First-principles data

Within HSE06 with spin-orbit coupling, MgAgAs-type hafnium nickel stannide is found to have an n-side electron DOS mass of 1.22 m_e and a theoretical Eg^dir − Eg of 0.83 eV. Within HSE06 with spin-orbit coupling, AlSiP (R3m) is found to have an n-side electron DOS mass of 1.63 m_e and a theoretical Eg^dir − Eg of 0.84 eV. Within HSE06 with spin-orbit coupling, Mg2PbGeN4 (Pmn2_1) is found to have an n-side electron DOS mass of 0.23 m_e and a theoretical Eg^dir − Eg of 0.00 eV.